rev-vdW-DF2 gives Ni substituting for Ir in IrAg2CuAl4 in P3m1 (1 in 4) (remark: doubtful: it includes the strain energy of another functional's geometry) a substitution energy E_sub of 0.6 eV. DFT-HSE06 predicts that the point defect Co_Mn (site 2 of 2) in α-manganese molybdate (1 in every 4 substituted) (remark: not the ground state; doubtful: it includes the strain energy of another functional's geometry) has a substitution energy E_sub of 1.2 eV.